Computed values

RuSi (Pm-3m), dissolved Na, rich limits set by the pure elements or spontaneous vacancies, ignoring other compounds by PBEsol on r2SCAN geometries (remark: not checked against measurements) -> equilibrium activation energy of diffusion as an interstitial, from its most stable site (Ru-rich) 9.80 eV, equilibrium activation energy of diffusion as an interstitial, from its most stable site (Si-rich) 8.88 eV
iridium(IV) oxide (No. 136), Be impurity, chemical potentials bounded by the elemental phases or spontaneous vacancy formation, competing compounds not considered by optB86b-vdW on r2SCAN geometries (remark: not checked against measurements) -> equilibrium activation energy of diffusion as an interstitial, from its most stable site (Ir-rich) 1.78 eV, equilibrium activation energy of diffusion as an interstitial, from its most stable site (O-rich) 4.61 eV
rhodium monosilicide (No. 62), Be impurity, chemical potentials bounded by the elemental phases or spontaneous vacancy formation, competing compounds not considered by r2SCAN (remark: not checked against measurements) -> equilibrium activation energy of diffusion as an interstitial, from its most stable site (Rh-rich) 2.45 eV, equilibrium activation energy of diffusion as an interstitial, from its most stable site (Si-rich) 1.67 eV
Ta4N5 (No. 87), Bi impurity, chemical potentials bounded by the elemental phases or spontaneous vacancy formation, competing compounds not considered by r2SCAN (remark: not checked against measurements; this route is in doubt) -> equilibrium activation energy of diffusion as an interstitial, from its most stable site (Ta-rich) 5.72 eV, equilibrium activation energy of diffusion as an interstitial, from its most stable site (N-rich) 6.97 eV